TM run on rubidium cadmium bismuth bromide (RbCdBiBr6) (space group P312, no. 149) finished: volume = 37.6 Å³ per atom